tetragonal Rb₂ZnSnTe₄ (I-42m) / a fit to the RPA's screening (on r²SCAN's bands) / range-separation parameter of the model dielectric function 1.12 Å⁻¹